| Compound | System | Theory | Remark | ¹⁷⁷Hf Fermi contact hyperfine interaction [MHz] | Dipolar ¹⁷⁷Hf hyperfine coupling constant T (A∥ = a_iso + 2T) [MHz] |
|---|---|---|---|---|---|
| ferroelectric orthorhombic HfO2 | Sc_Hf-Si_Hf, charge 0, spin 1/2, about C1 symmetry, nucleus: Hf with 7 O at 2.05 to 2.37 Å, 3.57 Å from the atom with the most spin | DD-PBE0 on HSE06 geometries | a lower, rearranged state exists; the electron may be partly the host's own; the isotropic part lacks core polarization | -4.18 | 0.13 |